First-principles data

We ran r2SCAN on the (001) surface plane of VNb11B23H (P1) and found that its surface energy per unit area is 3.04 J/m².